{"compound": "Ag2CrGaF8", "space_group": "Cmmm", "method": "SCAN+rVV10", "maximum local spin moment [μ_B]": 2.834}
{"compound": "Hf2TiSe2Te4", "system": "neutral Ti on the Te site (TiTe) (next to 3 Hf) in a sheet, 27-atom supercell", "method": "GGA-PBEsol", "electronic density of states near the Fermi level (within about 0.4 eV) [states/eV per atom]": 0.579}
{"compound": "CsAuSe3", "space_group": "C2/c", "system": "(001) surface, 3.5-Å-thick slab", "method": "r²SCAN", "E_surf [J/m²]": 0.13}
{"compound": "Zr3Cu4Al2", "space_group": "C2/m", "method": "HSE", "remark": "doubtful: it includes the strain energy of another functional's geometry", "E_form [eV per atom]": -0.27}